formula, method, ΔE_COOH* (RPBE) [eV], ΔE_COOH* − ΔE_HCOO* calculated with RPBE [eV], ΔE_HCOO* (RPBE) [eV]
MnP-type RhSi (011), RPBE, -0.75, 0.61, -1.35